Simulation summary

B3LYP-D4/C-PCM gives the fourth transition state in the aqueous oxidation of the Cd-Te bond of Cd(OH)(H2O)2-TeH (a cluster model of CdTe) by H2O2 (3 further explicit waters, etchant at 1 mol/L, multistep oxidation; at this point: Te-O forms and 2 H transfers) a Cd-Te distance (bond to the leaving group) of 2.825 Å and a magnitude of the imaginary frequency of 613 cm-1.